r²SCAN on HSE06 geometries gives Cl on the O site paired with Ca on the Zr site (ClO–CaZr) in monoclinic ZrO₂ [P2₁/c] (charge -2, spin 1/2, on the O site with 3 Zr at a mean 2.09 Å, about C1 symmetry, nucleus: Zr with 7 O at 2.06 to 2.29 Å, 5.56 Å from the atom with the most spin) (remark: not checked against measurements) a ⁹¹Zr nuclear quadrupole coupling constant (NQCC) of -25.3 MHz.